{"formula": "La4RhSn", "sg": "No. 11", "xc": "DFT (r2SCAN)", "net magnetic moment [μB per atom]": 0.0}